DFT results

HSE predicts that an Os substitutional on Hf in baddeleyite-type HfO2 (charge +1, spin 3/2, about C1 symmetry, nucleus: Os with 6 O at 1.89 to 2.05 Å, part of the defect and with the most spin) (remark: transition-metal guests' couplings missed their lab check; much of the isotropic part may be the PAW potential's error; the PAW potential made test molecules' isotropic parts too large; the orbital term is left out, and may be large; the isotropic part lacks core polarization; in a test radical the isotropic part was over 25% off the all-electron value) has an isotropic part of the ¹⁸⁹Os hyperfine tensor of -305 MHz. DD-PBE0 on HSE06 geometries predicts that an Os substitutional on Ga in wurtzite GaN [P63mc] (charge +2, spin 1/2, about Cs symmetry, nucleus: Os with 4 N at 1.88 to 1.96 Å, part of the defect and with the most spin) (remark: transition-metal guests' couplings missed their lab check; much of the isotropic part may be the PAW potential's error; the PAW potential made test molecules' isotropic parts too large; the orbital term is left out, and may be large; the isotropic part lacks core polarization) has an isotropic part of the ¹⁸⁹Os hyperfine tensor of -227 MHz.